{"formula": "the reaction HCOOH* + Cl* → HCOO* + HCl* on Mo(110) precovered with 5.3 Cl per nm²", "case": "1.12 nm² cell", "xc": "harmonic transition-state theory on rev-vdW-DF2", "remark": "this method missed its lab check on clean surfaces' barriers; an adsorbed state may be short-lived; the layer rearranges into a higher form than its reference, and a lower one may exist; only an estimate, as no saddle converged", "log10 kb (s⁻¹ per site, unit coverages) at 300 °C": 9.9}
{"formula": "MoO2(NH)Cl* → MoO2Cl* + NH* on the Mo/N-terminated β-Mo2N(001) surface", "xc": "harmonic transition-state theory on optB88-vdW//rev-vdW-DF2", "remark": "the same calculation in rev-vdW-DF2 missed its lab check on barriers", "log10 kb (s⁻¹ per site, unit coverages) at 300 °C": 4.4}
{"formula": "elementary reaction SiH3Cl* → SiH3* + Cl* on Si-terminated MoSi2(112) (tetragonal phase) at a preadsorbed Si coverage of 16.9 nm⁻²", "case": "surface cell area 1.24 nm²", "xc": "harmonic transition-state theory on RPBE//rev-vdW-DF2", "remark": "the surface itself rearranges; the layer rearranges into a lower form than its reference; the layer has a lower arrangement that the search missed; counts from the reactant's rearranged layer", "log10 kb (s⁻¹ per site, unit coverages) at 300 °C": -7.9}
{"formula": "AlHF* → AlH* + F* on Ir(111)", "xc": "harmonic transition-state theory on optB88-vdW//rev-vdW-DF2", "remark": "the same calculation in rev-vdW-DF2 missed its lab check on barriers", "log10 kb (s⁻¹ per site, unit coverages) at 300 °C": 12.3}
{"formula": "the reaction Si3H8* → SiH3SiH2SiH2* + H* on Si-terminated C54-TiSi2(111) precovered with 10.3 Cl per nm²", "case": "1.36 nm² cell", "xc": "harmonic transition-state theory on r2SCAN+rVV10//rev-vdW-DF2", "remark": "the same calculation in rev-vdW-DF2 missed its lab check on clean surfaces' barriers; the surface itself rearranges; the layer rearranges into a lower form than its reference; an adsorbed state may be short-lived; the layer has a lower arrangement that the search missed; counts from the reactant's rearranged layer; the top may be too high, as its layer is in a higher form than the reactant's; may include a further rebuilding of the surface", "log10 kb (s⁻¹ per site, unit coverages) at 300 °C": -3.9}
{"formula": "surface step RuHCl(CO)3* + H* → RuCl(CO)3* + H2* on the (0001) face of ruthenium", "xc": "harmonic transition-state theory on optB88-vdW//rev-vdW-DF2", "remark": "the same calculation in rev-vdW-DF2 missed its lab check on barriers; only an estimate, as no saddle converged", "log10 kb (s⁻¹ per site, unit coverages) at 300 °C": 7.6}
{"formula": "the reaction OOH* → O2* + H* on Rh(111)", "xc": "harmonic transition-state theory on optB88-vdW//rev-vdW-DF2", "remark": "the same calculation in rev-vdW-DF2 missed its lab check on barriers; the barrier may be far too high, as the path may not begin at the reactant's lowest pose; only an estimate, as no saddle converged", "log10 kb (s⁻¹ per site, unit coverages) at 300 °C": 6.4}